DFT results

With PBE, we obtain for the sodium tin chloride Na$_{2}$SnCl$_{6}$ (Fm$\bar{3}$m) a m$_{e}$* of 0.46 m0.
With PBE, we obtain for the tantalum vanadium oxide TaVO$_{4}$ (Cmmm) (constrained to the TaNbO$_{4}$ lattice) an electronic density of states near the Fermi level (within about 0.2 eV) of 0.429 states/eV per atom, a spin polarization ratio near the Fermi energy of 82.15 % and a maximum local spin moment of 1.705 μB.